Relaxed structures from a DFT study of Mo on Al's site in InAl3As4 (P-43m)

They can include metastable forms and reference structures, such as a clean host or a free molecule. Learned potentials proposed many of the starting structures, and made any amorphous part.

A periodic cell (Al17As24In6Mo, charge +3), relaxed in r2SCAN:
48
Lattice="-5.7807 -5.7807 5.7807 -5.7807 5.7807 5.7807 -5.7807 0 -11.5614" pbc="T T T"
As -7.248 1.55 -7.32
Al -8.627 -2.823 -5.832
In -11.516 0.031 -5.815
In -5.684 -0.034 -5.747
Al -8.714 2.958 -5.732
As -7.278 -1.498 -4.285
As -10.053 1.504 -4.275
As -10.105 -4.223 -4.232
As -13.067 -1.522 -4.24
Mo -11.567 -2.866 -2.886
Al -8.614 0.049 -2.935
Al -2.89 -0.02 -2.89
Al -11.561 2.895 -2.893
Al -5.781 2.884 -2.869
As -7.269 -4.265 -1.519
As -10.061 -1.522 -1.536
As -4.264 -1.515 -1.51
As -13.073 1.51 -1.509
As -7.273 1.496 -1.491
As -10.045 4.251 -1.512
Al -8.615 -2.936 0.038
In -11.61 0.036 0.031
In -5.766 -0.023 -0.011
In -0.098 -0.033 -0.042
Al -8.652 2.876 0.008
As -10.047 -4.254 1.519
As -13.06 -1.503 1.518
As -7.278 -1.496 1.499
As -10.027 1.483 1.496
As -4.294 1.513 1.522
As -7.295 4.272 1.507
Al -2.93 -0.039 2.826
Al -5.785 -2.894 2.869
Al -8.674 -0.032 2.891
Al -11.53 2.883 2.875
Al -5.818 2.881 2.903
Al -14.412 -0.036 2.955
As -7.299 -4.251 4.262
As -10.065 -1.502 4.279
As -4.284 -1.508 4.267
As -7.318 1.481 4.288
As -4.292 4.279 4.284
Al -8.732 -2.938 5.744
In -11.575 -0.02 5.783
Al -8.693 2.873 5.776
As -10.075 1.496 7.275
As -7.295 4.253 7.291
Al -8.734 0.047 8.718

A periodic cell (Al17As24In6Mo, charge +1, atomic moments summing to 1.7 μB), relaxed in r2SCAN with forces of up to 0.12 eV/Å left:
48
Lattice="-5.7807 -5.7807 5.7807 -5.7807 5.7807 5.7807 -5.7807 0 -11.5614" pbc="T T T"
As -7.313 1.496 -7.273
Al -8.646 -2.858 -5.802
In -5.736 -0.01 -5.778
Al -8.7 2.92 -5.756
As -10.039 -4.279 -4.279
As -7.272 -1.494 -4.286
As -10.064 1.506 -4.274
Mo -11.568 -2.883 -2.885
Al -8.637 0.032 -2.921
Al -2.891 -0.008 -2.891
Al -11.565 2.897 -2.89
Al -5.776 2.887 -2.888
As -7.263 -4.28 -1.502
As -10.024 -1.497 -1.502
As -4.271 -1.513 -1.511
As -13.067 1.51 -1.505
As -7.278 1.507 -1.504
As -10.045 4.266 -1.511
Al -8.635 -2.92 0.02
In -11.578 0.012 0.008
In -5.782 -0.017 -0.014
In -0.043 -0.006 -0.005
Al -8.663 2.885 0
As -10.049 -4.272 1.508
As -13.061 -1.505 1.505
As -7.284 -1.5 1.505
As -1.516 -1.512 1.51
As -10.045 1.496 1.498
As -4.302 1.5 1.504
As -7.29 4.272 1.507
Al -5.79 -2.894 2.887
Al -14.424 -0.014 2.92
Al -8.672 -0.01 2.89
Al -2.921 -0.015 2.861
Al -11.55 2.886 2.881
Al -5.798 2.887 2.9
As -7.296 -4.271 4.274
As -10.057 -1.504 4.273
As -4.285 -1.509 4.276
As -7.3 1.495 4.284
As -4.292 4.283 4.286
Al -8.708 -2.921 5.763
In -11.559 -0.017 5.787
In -5.767 0.01 5.768
Al -8.68 2.885 5.782
As -7.32 -1.493 7.284
As -10.068 1.506 7.284
Al -8.709 0.031 8.703

A periodic cell (Al17As24In6Mo, charge -1), relaxed in r2SCAN with forces of up to 0.15 eV/Å left:
48
Lattice="-5.7807 -5.7807 5.7807 -5.7807 5.7807 5.7807 -5.7807 0 -11.5614" pbc="T T T"
As -7.295 -1.487 -10.044
As -10.076 -1.498 -7.263
As -7.321 1.518 -7.271
In -11.543 -5.767 -5.761
Al -8.664 -2.884 -5.777
In -5.812 0.01 -5.783
Al -8.702 2.891 -5.761
As -10.043 -4.261 -4.262
As -7.291 -1.494 -4.256
As -10.081 1.511 -4.259
Mo -11.572 -2.887 -2.879
Al -5.794 -2.881 -2.874
Al -8.675 0.024 -2.874
Al -2.898 0.016 -2.882
Al -11.576 2.901 -2.88
As -7.282 -4.276 -1.482
As -10.046 -1.51 -1.507
As -4.283 -1.495 -1.496
As -13.068 1.513 -1.497
As -7.285 1.532 -1.498
As -10.065 4.288 -1.5
Al -8.666 -2.875 0.017
In -11.541 0 -0.008
In -5.798 0.007 0.002
Al -8.685 2.909 0.004
As -10.06 -4.273 1.503
As -13.067 -1.497 1.497
As -7.291 -1.49 1.526
As -10.066 1.527 1.519
As -4.297 1.504 1.505
As -7.292 4.288 1.513
Al -11.564 -2.879 2.879
Al -5.799 -2.881 2.918
Al -14.444 0.001 2.887
Al -8.681 0.019 2.898
Al -2.915 0.001 2.916
Al -5.788 2.898 2.894
As -7.301 -4.274 4.295
As -10.063 -1.497 4.27
As -7.298 1.526 4.282
As -4.291 4.282 4.277
Al -8.69 -2.877 5.786
In -11.555 0.003 5.79
In -5.82 -0.001 5.803
Al -8.676 2.909 5.798
As -7.315 -1.506 7.311
As -10.076 1.531 7.296
Al -8.69 0.023 8.676

A periodic cell (Al17As24In6Mo, charge -1, atomic moments summing to 1.5 μB), relaxed in r2SCAN:
48
Lattice="-5.7807 -5.7807 5.7807 -5.7807 5.7807 5.7807 -5.7807 0 -11.5614" pbc="T T T"
As -7.298 -1.488 -10.037
As -7.375 1.511 -7.285
As -10.07 -1.529 -7.248
Al -8.622 -2.903 -5.784
In -5.801 0.024 -5.827
Al -8.725 2.877 -5.775
In -11.539 -5.755 -5.738
As -9.981 -4.26 -4.269
As -7.253 -1.5 -4.283
As -10.076 1.485 -4.259
Mo -11.566 -2.91 -2.881
Al -8.633 0.009 -2.896
Al -2.891 0.01 -2.89
Al -11.566 2.887 -2.891
As -7.252 -4.286 -1.501
As -9.975 -1.529 -1.531
As -4.272 -1.5 -1.505
As -13.053 1.487 -1.52
As -7.274 1.535 -1.514
As -10.047 4.288 -1.526
Al -8.633 -2.895 0.002
In -11.517 -0.038 -0.046
In -5.8 -0.001 -0.013
Al -8.678 2.907 -0.01
As -10.047 -4.279 1.482
As -13.056 -1.521 1.464
As -7.282 -1.497 1.521
As -10.054 1.509 1.495
As -4.312 1.497 1.503
As -7.29 4.284 1.504
Al -11.554 -2.886 2.858
Al -5.796 -2.888 2.921
Al -14.403 -0.009 2.869
Al -8.672 0.016 2.891
Al -2.946 -0.013 2.912
Al -11.549 2.891 2.886
Al -5.799 2.891 2.897
As -7.3 -4.279 4.301
As -10.061 -1.502 4.256
As -7.291 1.508 4.288
As -4.309 4.277 4.28
Al -8.709 -2.894 5.781
In -11.539 -0.003 5.789
In -5.823 -0.041 5.82
Al -8.666 2.907 5.792
As -7.361 -1.53 7.311
As -10.071 1.534 7.295
Al -8.71 0.007 8.675

A periodic cell (Al17As24In6Mo, charge -3), relaxed in r2SCAN with forces of up to 0.16 eV/Å left:
48
Lattice="-5.7807 -5.7807 5.7807 -5.7807 5.7807 5.7807 -5.7807 0 -11.5614" pbc="T T T"
As -7.285 -1.48 -10.032
As -10.063 -1.548 -7.234
As -7.44 1.464 -7.218
Al -8.622 -2.924 -5.765
In -5.809 0.01 -5.802
Al -8.738 2.885 -5.764
In -11.495 -5.74 -5.726
In -11.622 -0.077 -5.699
As -7.259 -1.512 -4.253
As -9.998 -4.217 -4.238
As -13.024 -1.634 -4.16
As -10.079 1.479 -4.241
Al -14.417 -0.044 -2.908
Al -8.661 -0.013 -2.868
Al -2.885 0.013 -2.892
Al -11.572 2.867 -2.879
Mo -11.595 -3.043 -2.781
As -10.016 -1.588 -1.585
As -7.245 -4.29 -1.493
As -4.264 -1.502 -1.497
As -13.045 1.467 -1.507
As -7.276 1.543 -1.509
As -10.045 4.298 -1.523
In -11.478 -0.078 -0.064
Al -8.631 -2.866 -0.015
In -5.788 0.017 -0.007
Al -8.675 2.923 -0.004
As -10.033 -4.272 1.482
As -13.053 -1.524 1.47
As -7.267 -1.503 1.528
As -10.056 1.525 1.499
As -4.298 1.495 1.516
As -7.273 4.293 1.499
Al -14.409 0.001 2.844
Al -11.538 -2.879 2.874
Al -5.777 -2.913 2.927
Al -8.651 0.047 2.884
Al -2.947 -0.029 2.927
Al -11.543 2.89 2.9
Al -5.786 2.885 2.893
As -7.299 -4.29 4.305
As -10.02 -1.499 4.259
As -7.259 1.515 4.283
As -4.302 4.272 4.27
Al -8.658 -2.877 5.822
In -11.515 0.01 5.782
Al -8.639 2.905 5.79
As -10.027 1.521 7.299

A periodic cell (Al17As24In6Mo, charge -3, atomic moments summing to 1 μB), relaxed in r2SCAN:
48
Lattice="-5.7807 -5.7807 5.7807 -5.7807 5.7807 5.7807 -5.7807 0 -11.5614" pbc="T T T"
As -7.28 -1.468 -10.037
Al -8.7 0.019 -8.638
As -10.041 -1.527 -7.265
As -7.361 1.533 -7.26
In -11.508 -5.737 -5.751
Al -8.614 -2.934 -5.802
In -5.824 0.042 -5.811
Al -8.724 2.851 -5.762
As -9.995 -4.222 -4.289
As -7.271 -1.519 -4.272
As -10.093 1.463 -4.258
Mo -11.569 -2.953 -2.881
Al -5.788 -2.889 -2.877
Al -8.689 -0.035 -2.872
Al -2.896 0.009 -2.888
Al -11.565 2.867 -2.894
As -7.27 -4.282 -1.479
As -10.03 -1.594 -1.526
As -4.283 -1.492 -1.495
As -13.03 1.461 -1.53
As -7.303 1.532 -1.519
As -10.065 4.306 -1.525
Al -8.652 -2.869 0.019
In -11.492 -0.057 -0.037
In -5.815 0.011 -0.006
Al -8.694 2.924 -0.015
As -10.051 -4.277 1.501
As -13.082 -1.514 1.476
As -10.061 1.538 1.51
As -4.297 1.506 1.483
As -7.287 4.291 1.5
As -7.275 -1.488 1.551
Al -11.576 -2.878 2.854
Al -5.777 -2.881 2.924
Al -14.435 0.025 2.853
Al -8.672 0.039 2.896
Al -5.784 2.895 2.883
As -10.072 -1.496 4.235
As -7.296 -4.283 4.28
As -7.285 1.536 4.282
As -4.289 4.261 4.27
Al -8.684 -2.871 5.762
In -5.836 -0.066 5.805
In -11.531 0.008 5.786
Al -8.654 2.93 5.799
As -7.303 -1.588 7.303
As -10.046 1.533 7.297
Al -8.656 -0.035 8.644

A periodic cell (Al17As24In6Mo, charge -2, atomic moments summing to 0.6 μB), relaxed in r2SCAN:
48
Lattice="-5.7807 -5.7807 5.7807 -5.7807 5.7807 5.7807 -5.7807 0 -11.5614" pbc="T T T"
As -7.298 -1.475 -10.033
As -7.37 1.525 -7.273
As -10.072 -1.52 -7.245
Al -8.624 -2.902 -5.78
In -5.823 0.03 -5.813
Al -8.726 2.877 -5.774
In -11.526 -5.75 -5.74
In -11.613 -0.04 -5.724
As -9.986 -4.249 -4.277
As -7.267 -1.495 -4.264
As -10.082 1.495 -4.25
As -13.093 -1.547 -4.216
Mo -11.568 -2.956 -2.882
Al -5.781 -2.883 -2.881
Al -8.67 0.001 -2.872
Al -2.897 0.021 -2.882
Al -11.57 2.89 -2.886
As -10.038 -1.549 -1.555
As -7.265 -4.281 -1.489
As -4.28 -1.493 -1.495
As -13.054 1.493 -1.52
As -7.286 1.54 -1.507
As -10.056 4.301 -1.518
Al -8.661 -2.867 -0.009
In -11.515 -0.038 -0.05
In -5.808 0.01 0.001
Al -8.689 2.918 -0.005
As -10.049 -4.273 1.488
As -13.066 -1.513 1.471
As -7.297 -1.492 1.529
As -10.066 1.526 1.507
As -4.309 1.504 1.507
As -7.293 4.293 1.507
Al -11.56 -2.88 2.861
Al -5.804 -2.88 2.927
Al -14.419 0.002 2.86
Al -8.68 0.034 2.898
Al -2.938 0 2.935
Al -5.795 2.898 2.896
As -7.309 -4.272 4.307
As -10.062 -1.499 4.262
As -7.289 1.523 4.29
As -4.303 4.281 4.272
Al -8.694 -2.866 5.803
In -11.541 0.01 5.792
Al -8.666 2.917 5.8
As -10.071 1.543 7.302
Al -8.684 0.001 8.66

A periodic cell (Al17As24In6Mo, charge -2, atomic moments summing to 2.3 μB), relaxed in r2SCAN with forces of up to 0.10 eV/Å left:
48
Lattice="-5.7807 -5.7807 5.7807 -5.7807 5.7807 5.7807 -5.7807 0 -11.5614" pbc="T T T"
As -7.284 -1.461 -10.034
Al -8.69 0.04 -8.641
As -10.033 -1.508 -7.262
As -7.37 1.553 -7.23
Al -8.616 -2.923 -5.802
In -5.838 0.037 -5.791
In -11.505 -5.734 -5.746
Al -8.742 2.864 -5.739
As -10.002 -4.199 -4.287
As -7.281 -1.516 -4.261
As -10.104 1.467 -4.235
Mo -11.587 -2.87 -2.876
Al -5.791 -2.878 -2.864
Al -8.682 -0.029 -2.861
Al -2.901 0.016 -2.879
Al -11.574 2.886 -2.881
As -7.28 -4.266 -1.464
As -9.977 -1.57 -1.459
As -4.286 -1.485 -1.483
As -13.035 1.464 -1.523
As -7.308 1.536 -1.505
As -10.073 4.316 -1.514
In -11.508 -0.056 -0.014
In -5.817 0.019 0.004
Al -8.701 2.929 -0.005
Al -8.635 -2.869 0.071
As -10.067 -4.272 1.515
As -13.104 -1.498 1.491
As -10.071 1.543 1.517
As -4.303 1.518 1.489
As -7.297 4.3 1.504
As -7.264 -1.475 1.574
Al -11.6 -2.871 2.859
Al -5.769 -2.874 2.939
Al -14.451 0.047 2.873
Al -8.681 0.049 2.902
Al -5.797 2.903 2.889
As -10.099 -1.483 4.227
As -7.294 -4.277 4.287
As -7.292 1.538 4.292
As -4.299 4.263 4.275
Al -8.726 -2.877 5.728
In -5.83 -0.055 5.804
In -11.541 0.016 5.793
Al -8.662 2.928 5.809
As -7.383 -1.554 7.235
As -10.055 1.534 7.308
Al -8.676 -0.027 8.66

A periodic cell (Al17As24In6Mo, atomic moments summing to 2.4 μB), relaxed in r2SCAN:
48
Lattice="-5.7807 -5.7807 5.7807 -5.7807 5.7807 5.7807 -5.7807 0 -11.5614" pbc="T T T"
As -7.305 -1.49 -10.034
As -7.41 1.508 -7.278
As -10.074 -1.532 -7.249
Al -8.601 -2.883 -5.799
In -5.764 0.044 -5.84
Al -8.745 2.897 -5.758
In -11.577 -5.735 -5.726
In -11.589 -0.045 -5.736
As -9.944 -4.267 -4.276
As -7.234 -1.479 -4.308
As -10.081 1.484 -4.256
Mo -11.567 -2.906 -2.884
Al -8.61 0.023 -2.918
Al -2.891 0 -2.89
Al -11.565 2.895 -2.89
As -7.237 -4.284 -1.509
As -9.94 -1.516 -1.528
As -4.269 -1.51 -1.509
As -13.048 1.487 -1.522
As -7.267 1.529 -1.516
As -10.039 4.287 -1.53
In -11.533 -0.043 -0.05
Al -8.605 -2.906 0.008
In -5.796 -0.011 -0.017
Al -8.671 2.898 -0.012
As -10.034 -4.273 1.482
As -13.051 -1.526 1.467
As -7.276 -1.496 1.522
As -10.049 1.488 1.477
As -4.327 1.497 1.511
As -7.293 4.276 1.507
Al -11.546 -2.893 2.861
Al -5.802 -2.892 2.917
Al -14.383 -0.018 2.885
Al -8.673 0.005 2.891
Al -2.964 -0.021 2.896
Al -11.537 2.89 2.867
Al -5.81 2.89 2.914
As -7.311 -4.272 4.3
As -10.067 -1.502 4.256
As -7.296 1.488 4.305
As -4.329 4.299 4.306
Al -8.738 -2.906 5.776
In -11.544 -0.012 5.793
Al -8.674 2.897 5.794
As -7.402 -1.512 7.308
As -10.079 1.529 7.297
Al -8.734 0.023 8.698

A periodic cell (Al17As24In6Mo, charge +2, atomic moments summing to 0.9 μB), relaxed in r2SCAN with forces of up to 0.12 eV/Å left:
48
Lattice="-5.7807 -5.7807 5.7807 -5.7807 5.7807 5.7807 -5.7807 0 -11.5614" pbc="T T T"
As -7.311 1.532 -7.318
As -10.068 4.287 -7.269
Al -8.637 -2.844 -5.827
In -11.527 -0.001 -5.794
In -5.703 -0.01 -5.778
Al -8.7 2.933 -5.744
As -7.273 -1.489 -4.301
As -10.061 1.505 -4.28
As -10.031 -4.243 -4.246
Mo -11.562 -2.882 -2.891
Al -8.621 0.046 -2.937
Al -2.886 -0.021 -2.894
Al -11.56 2.893 -2.895
Al -5.771 2.883 -2.882
As -7.259 -4.277 -1.515
As -10.01 -1.527 -1.544
As -4.262 -1.524 -1.518
As -13.063 1.508 -1.51
As -7.269 1.499 -1.505
As -10.043 4.256 -1.516
Al -8.619 -2.934 0.024
In -11.592 0.004 0.003
In -5.772 -0.027 -0.022
In -0.07 -0.011 -0.017
Al -8.655 2.875 -0.004
As -10.043 -4.268 1.511
As -13.057 -1.51 1.51
As -7.28 -1.501 1.497
As -10.029 1.475 1.484
As -4.299 1.501 1.51
As -7.291 4.26 1.508
Al -2.923 -0.031 2.841
Al -5.791 -2.898 2.872
Al -14.414 -0.028 2.934
Al -8.672 -0.032 2.888
Al -11.538 2.879 2.863
Al -5.803 2.877 2.911
As -7.296 -4.265 4.264
As -10.061 -1.509 4.275
As -4.284 -1.515 4.262
As -7.31 1.472 4.292
Al -8.721 -2.935 5.75
In -11.564 -0.025 5.788
Al -8.683 2.873 5.779
As -7.33 -1.528 7.318
As -10.072 1.499 7.279
As -7.293 4.258 7.287
Al -8.719 0.043 8.709

A periodic cell (Al35As48In12Mo, charge +1, atomic moments summing to 1.7 μB), relaxed in r2SCAN:
96
Lattice="5.7807 11.5614 5.7807 5.7807 5.7807 -11.5614 -5.7807 11.5614 -5.7807" pbc="T T T"
Al 0 14.448 -14.449
Al 2.913 17.319 -14.422
As 4.265 13.063 -13.065
As 1.503 15.832 -13.059
In -0.007 11.57 -11.561
Al 2.894 14.45 -11.55
In 0.022 17.337 -11.541
Al 2.914 20.212 -11.537
As 1.506 13.067 -10.051
As -1.511 15.841 -10.06
As 4.28 15.841 -10.06
As 4.284 21.624 -10.056
As 4.275 10.049 -10.046
As 1.51 18.852 -10.043
As 7.291 24.63 -10.045
Mo 5.782 8.658 -8.663
Al 0.002 14.462 -8.668
Al 5.782 14.461 -8.67
Al 2.896 17.335 -8.666
Al 0.001 20.234 -8.663
Al 5.783 20.229 -8.669
Al 2.889 23.11 -8.667
Al 2.871 11.576 -8.641
As 4.248 7.286 -7.284
As 1.49 10.062 -7.281
As 7.293 10.055 -7.288
As -1.512 13.074 -7.294
As 4.267 13.084 -7.292
As 1.503 15.842 -7.283
As 7.283 15.841 -7.282
As 4.265 18.859 -7.293
As 1.501 21.618 -7.28
As 7.28 21.623 -7.279
As 4.267 24.634 -7.295
Al -2.893 8.672 -5.771
Al 2.865 8.703 -5.756
In -0.003 11.583 -5.775
In 5.751 11.586 -5.77
Al 8.665 14.448 -5.785
Al -2.868 14.487 -5.801
Al 2.886 14.461 -5.775
In 5.769 17.349 -5.789
In 11.533 17.339 -5.798
In 0.008 17.362 -5.785
Al 2.889 20.236 -5.776
Al 8.648 20.21 -5.795
As 1.5 7.288 -4.274
As -1.498 10.06 -4.28
As 4.279 10.059 -4.271
As -4.256 13.069 -4.273
As 1.515 13.07 -4.27
As 7.294 13.061 -4.274
As -1.489 15.842 -4.281
As 4.278 15.841 -4.278
As 10.057 15.831 -4.28
As 7.277 18.85 -4.271
As 1.513 18.853 -4.266
As 4.274 21.624 -4.275
Al 2.892 5.788 -2.894
Al 0.001 8.676 -2.882
Al 2.889 11.56 -2.883
Al 5.776 14.449 -2.896
Al 0.011 14.453 -2.889
Al 2.89 17.336 -2.887
Al 8.645 17.314 -2.916
Al -2.868 17.356 -2.918
Al 0.002 20.235 -2.892
Al 5.77 20.235 -2.889
Al 2.886 23.122 -2.891
As 1.502 4.283 -1.511
As 4.268 7.294 -1.51
As 1.504 10.058 -1.501
As -1.502 13.074 -1.508
As 4.27 13.073 -1.511
As 1.505 15.837 -1.502
As 7.276 15.835 -1.501
As -1.508 18.852 -1.508
As 4.261 18.859 -1.51
As 1.506 21.623 -1.496
In 0.027 5.806 -0.011
Al 2.897 8.679 0
In 0.008 11.568 0.005
In 5.779 11.572 -0.001
Al 8.669 14.45 -0.003
Al 2.892 14.452 0.001
In 0.005 17.35 -0.001
In 5.77 17.354 -0.006
As 1.512 7.299 1.511
As 4.281 10.061 1.505
As 1.511 13.072 1.51
As 7.289 13.073 1.509
As 4.279 15.839 1.501
Al 2.886 11.553 2.887
Al 5.781 14.455 2.884
Al 2.89 17.329 2.891
As 4.266 13.077 4.262

A periodic cell (Al35As48In12Mo, charge -1), relaxed in r2SCAN:
96
Lattice="5.7807 11.5614 5.7807 5.7807 5.7807 -11.5614 -5.7807 11.5614 -5.7807" pbc="T T T"
As 1.515 18.863 -15.811
Al 0.002 14.462 -14.447
Al 2.897 23.114 -14.439
As 4.266 13.073 -13.073
As 1.503 15.843 -13.059
Al 2.886 8.676 -11.559
In 0.003 11.572 -11.565
In 5.758 11.554 -11.552
Al 2.885 14.453 -11.565
In -0.031 17.357 -11.571
Al 2.894 20.24 -11.553
In 5.778 23.136 -11.557
As 1.505 13.075 -10.053
As 4.281 15.833 -10.059
As 1.509 18.843 -10.054
As 4.284 21.621 -10.05
As 4.268 10.038 -10.045
As -1.512 15.833 -10.044
As 7.291 18.843 -10.045
As 7.291 24.634 -10.048
Al 2.888 5.765 -8.652
Al 0.004 8.667 -8.67
Mo 5.779 8.671 -8.667
Al -2.881 11.551 -8.669
Al 2.885 11.554 -8.679
Al -0.001 14.45 -8.673
Al 5.782 14.441 -8.67
Al 2.887 17.333 -8.676
Al 5.782 20.234 -8.669
Al 2.892 23.12 -8.667
Al 8.67 23.117 -8.667
As 4.264 7.299 -7.304
As 7.294 10.037 -7.293
As 1.503 10.052 -7.283
As -1.499 13.065 -7.295
As 4.269 13.064 -7.291
As 1.506 15.832 -7.285
As 7.282 15.833 -7.28
As 4.27 18.846 -7.295
As 10.05 18.846 -7.286
As 1.501 21.617 -7.284
As 7.28 21.616 -7.288
As 4.268 24.639 -7.287
Al 2.886 2.89 -5.769
In -0.001 5.789 -5.772
Al -2.886 8.671 -5.778
Al 2.886 8.652 -5.776
In -5.753 11.578 -5.765
In 0.005 11.561 -5.786
In 5.803 11.553 -5.79
Al -2.888 14.437 -5.78
Al 2.894 14.442 -5.783
Al 8.676 14.455 -5.769
In -0.001 17.343 -5.784
In 5.783 17.349 -5.776
Al 2.893 20.229 -5.781
As 1.503 7.283 -4.255
As -1.494 10.052 -4.281
As 4.277 10.055 -4.282
As 1.511 13.064 -4.27
As 7.29 13.074 -4.262
As -1.497 15.837 -4.28
As 4.276 15.833 -4.277
As 10.06 15.842 -4.277
As 1.511 18.844 -4.275
As 7.288 18.842 -4.268
As 4.283 21.616 -4.284
Al 0 2.887 -2.878
Al 2.881 5.766 -2.879
Al -0.004 8.665 -2.887
Al 5.78 8.667 -2.898
Al 2.89 11.543 -2.892
Al -2.889 11.551 -2.902
Al -0.001 14.448 -2.889
Al 5.777 14.446 -2.884
Al 2.89 17.332 -2.888
Al 0.009 20.232 -2.89
As 1.5 4.273 -1.495
As 4.269 7.288 -1.512
As 1.5 10.052 -1.499
As -1.51 13.069 -1.508
As 4.261 13.066 -1.51
As 1.5 15.837 -1.496
As 7.27 15.827 -1.494
As 4.269 18.848 -1.51
As -1.505 18.862 -1.51
As 1.511 21.611 -1.51
Al 2.885 8.662 0.005
In -0.003 11.569 -0.001
In 5.78 11.568 0.001
Al 2.889 14.448 0.008
As 1.509 7.28 1.51
As 4.279 10.052 1.501
As 7.288 13.062 1.517
As 4.277 15.834 1.508
Al 2.898 11.552 2.899

A periodic cell (Al35As48In12Mo, atomic moments summing to 2.4 μB), relaxed in r2SCAN:
96
Lattice="5.7807 11.5614 5.7807 5.7807 5.7807 -11.5614 -5.7807 11.5614 -5.7807" pbc="T T T"
Al 0.008 14.465 -14.452
As 4.274 13.054 -13.055
As 1.508 15.855 -13.063
In 0.003 11.576 -11.57
Al 2.894 14.458 -11.563
In -0.017 17.396 -11.601
In 5.802 5.834 -11.524
In 5.772 11.536 -11.526
Al 2.96 20.22 -11.538
As 4.172 10.04 -10.064
As 1.496 13.093 -10.062
As 4.298 15.836 -10.07
As -1.502 15.863 -10.077
As 1.52 18.853 -10.07
As 4.309 21.627 -10.046
Mo 5.791 8.701 -8.68
Al -2.882 11.563 -8.674
Al 2.845 11.573 -8.672
Al 5.793 14.442 -8.678
Al 0.001 14.48 -8.689
Al 2.899 17.333 -8.691
Al 0.012 20.235 -8.685
Al 5.792 20.23 -8.675
Al 2.903 23.118 -8.675
As 4.19 7.306 -7.326
As 7.407 10.033 -7.285
As 1.48 10.064 -7.287
As -1.496 13.082 -7.31
As 4.277 13.056 -7.309
As 1.519 15.84 -7.296
As 7.288 15.833 -7.287
As 4.268 18.853 -7.309
As 10.056 18.858 -7.281
As 1.509 21.622 -7.292
As 7.27 21.624 -7.301
As 4.272 24.645 -7.297
Al 2.892 2.893 -5.78
Al -2.882 8.674 -5.776
Al 2.854 8.682 -5.775
In 5.805 11.532 -5.831
In -0.006 11.579 -5.779
Al 2.901 14.44 -5.794
Al -2.844 14.468 -5.788
Al 8.683 14.457 -5.781
In 5.766 17.34 -5.8
In 0.032 17.364 -5.793
Al 2.9 20.237 -5.789
Al 8.62 20.221 -5.803
As 1.507 7.273 -4.265
As -1.476 10.037 -4.276
As 4.29 10.052 -4.304
As 7.296 13.05 -4.293
As 1.525 13.063 -4.278
As -1.457 15.847 -4.288
As 4.28 15.825 -4.289
As 10.066 15.852 -4.28
As 7.261 18.841 -4.284
As 1.53 18.86 -4.268
As 4.281 21.627 -4.288
As -4.168 13.076 -4.241
Al 0.008 2.892 -2.883
Al 2.894 5.775 -2.884
Al 0.012 8.65 -2.879
Al -2.83 11.537 -2.872
Al 2.9 11.54 -2.902
Al 5.779 14.43 -2.906
Al 0.032 14.453 -2.892
Al 2.902 17.33 -2.895
Al 8.628 17.319 -2.908
Al -2.827 17.35 -2.898
Al 5.77 20.233 -2.897
Al 0.028 20.252 -2.885
As 1.508 4.275 -1.489
As 4.286 7.291 -1.52
As 1.521 10.039 -1.504
As -1.465 13.067 -1.506
As 4.268 13.061 -1.522
As 1.518 15.841 -1.498
As 7.268 15.815 -1.509
As -1.48 18.875 -1.508
As 4.267 18.852 -1.514
As 1.514 21.645 -1.483
Al 2.906 8.659 0.003
In 0.037 11.562 0.003
In 5.787 11.569 -0.008
Al 2.904 14.449 0.001
In 5.779 17.345 -0.008
In 0.015 17.356 0.001
As 1.525 7.271 1.512
As 4.293 10.056 1.502
As 1.532 13.067 1.518
As 7.292 13.07 1.51
As 4.287 15.836 1.504
As 1.52 18.859 1.515
Al 2.908 11.55 2.899
Al 2.895 17.333 2.89
